Computed values

PtIn (C2/m), (101) facet by r2SCAN meta-GGA => electron work function 4.60 eV
CoInSn (Pnma), (010) facet by r2SCAN meta-GGA => electron work function 4.34 eV
Y₂FeRh₃ (P6₃/mmc), (11-22) facet by r2SCAN meta-GGA => electron work function 3.58 eV
γ2′-AuCd, (011) facet by r2SCAN meta-GGA => electron work function 4.40 eV
MnTl₃ (P4₂/mnm), (310) facet by r2SCAN meta-GGA => electron work function 3.75 eV
CaNi₄P₃ (P4/mmm), (001) facet, no spin by r2SCAN meta-GGA => electron work function 2.07 eV
RbZnSn₃ (Cmcm), (131) facet by r2SCAN meta-GGA => electron work function 3.58 eV
FeCoAs₄ (P2/m), (010) facet by r2SCAN meta-GGA => electron work function 4.72 eV
Ni₂Rh₇ (P-31m), (10-10) facet by r2SCAN meta-GGA => electron work function 4.48 eV
Ti₃Nb₃Sn₂ (R32), (10-10) facet by r2SCAN meta-GGA => electron work function 3.88 eV
ZrTaP (Pnma), (210) facet by r2SCAN+rVV10 => electron work function 4.05 eV
V₈MoTc₂ (C2/m), (112) facet by r2SCAN meta-GGA => electron work function 4.76 eV